DFT results

According to HSE06-D3//r2SCAN+rVV10, InMe3 adsorbed on Ge(100)-(2×1), with one SH and one H on each dimer, and every SH on the same side of the row (coverage 0.78 per nm², reacted: split into InC2H7S (with SH from the surface, on S) and CH3 (on Ge), 1 In-C bond opened) (remark: not checked against measurements; other products may be lower) has a reactive adsorption energy from the gas (negative if exothermic) of -1.38 eV. At the r2SCAN+rVV10 level, acetic acid adsorbed on AlN(10-10), with one NH2 on each top Al and one H on each top N (coverage 1.08 per nm², reacted: split into C2H3O2 (unbound) and H (on N), 1 O-H bond opened) (remark: not checked against measurements; other products may be lower) shows a reactive adsorption energy from the gas (negative if exothermic) of -1.25 eV. According to r2SCAN+rVV10, OH adsorption on GaN(0001) with Cl coverage of three quarters relative to the top Ga atoms (coverage 0.95 per nm², reacted: its O on 2 Ga, Cl came loose from the slab, and in the surface 3 Ga-Cl bonds opened) (remark: not checked against measurements; the slab has an unscreened polarization field; other products may be lower) has a reactive adsorption energy from the gas (negative if exothermic) of -1.83 eV. At the ωB97M-V//r2SCAN+rVV10 level, CO on the (101) surface of α-cristobalite SiO2 carrying 4.9 NH2 groups per nm² (coverage 0.61 per nm², reacted: CH2NO (with NH2 from the surface, on Si)) (remark: not checked against measurements; the surface is metastable, as it has a lower form; other products may be lower) shows a reactive adsorption energy from the gas (negative if exothermic) of -0.30 eV. At the vdW-DF2 level, Pt(MeCp)Me3 on bare Al(111) (coverage 0.91 per nm², reacted: split into PtC3H9 (on Al) and C6H7 (on Al), 5 Pt-C bonds opened) (remark: the same calculation in r2SCAN+rVV10 missed its lab check; other products may be lower) shows a reactive adsorption energy from the gas (negative if exothermic) of -2.25 eV. According to RPBE, adsorbed H2Se on the clean (001) surface of C54-TiSi2 (coverage 0.64 per nm², reacted: split into SeH (on Si and Ti) and H (on Si and Ti), 1 Se-H bond opened) (remark: not checked against measurements; the thin slab distorts; the surface is metastable, as it has a lower form; other products may be lower) has a reactive adsorption energy from the gas (negative if exothermic) of -1.35 eV. According to vdW-DF2, acetic acid adsorbed on Pt(111), with a quarter layer of O in fcc hollows (2×2) (coverage 0.94 per nm², reacted: split into C2H3O (on O and Pt) and OH (on Pt), 1 C-O bond opened) (remark: not checked against measurements; other products may be lower) has a reactive adsorption energy from the gas (negative if exothermic) of -0.42 eV. At the ωB97M-V//r2SCAN+rVV10 level, NbCl5 adsorbed on bare monoclinic HfO2(-111) (coverage 0.76 per nm², reacted: split into NbCl4 (on Hf and O) and Cl (on Hf), 1 Nb-Cl bond opened) (remark: not checked against measurements; other products may be lower) shows a reactive adsorption energy from the gas (negative if exothermic) of -3.97 eV.